r2SCAN+rVV10 run on orthorhombic TaNiB2(101) surface in Pnma, spin polarization neglected finished: E_surf = 3.45 J/m2